{"formula": "Ag2V", "sg": "Cmcm", "xc": "DFT-LDA", "remark": "not the ground state", "DOS within ~0.2 eV of E_F [states/eV per atom]": 1.083, "largest atomic spin magnetic moment [Bohr magnetons]": 0.000}
{"formula": "AlFe2Ti", "sg": "Fm-3m", "xc": "DFT (r2SCAN)", "DOS within ~0.2 eV of E_F [states/eV per atom]": 0.779, "Fermi velocity averaged over the Fermi surface [10⁵ m/s]": 2.150, "spin polarization P close to the Fermi level [%]": -91.17, "largest atomic spin magnetic moment [Bohr magnetons]": 0.784}
{"formula": "AgLa5", "sg": "P4/mmm", "xc": "MS-B86bl", "DOS within ~0.2 eV of E_F [states/eV per atom]": 1.471}
{"formula": "Au4PdSr", "sg": "F-43m", "xc": "DFT (PBEsol)", "DOS within ~0.2 eV of E_F [states/eV per atom]": 0.201, "Hill shear modulus [GPa]": 36.08, "Young's modulus E in the Hill approximation [GPa]": 98.30, "C11 [GPa]": 159.5, "C12 [GPa]": 98.76, "C44 [GPa]": 40.46}